Within PET-MAD-S 1.6 (machine-learned potential), orthorhombic Ca2SnO4 (calcium orthostannate) (Pbam) (biaxial ε_∥ = +3%, (001) plane) is found to have a strain energy E_s of 17.96 meV per atom and an average in-plane stress (tensile positive) of 7.095 GPa.
Within DFT (PBEsol), tetragonal VCu2Zn intermetallic (P4/mmm) is found to have a room-temperature resistivity of 15.4 μΩ·cm.
orthorhombic K2NaLiZn2Te4 (C222) was studied in r2SCAN+D3(BJ)-ATM, where its ΔH_f equals -0.94 eV/atom.
Within r2SCAN meta-GGA, cubic MgAg5 intermetallic (F-43m) (remark: without LO-TO splitting) is found to have a highest Γ-point phonon frequency of 268 cm⁻¹.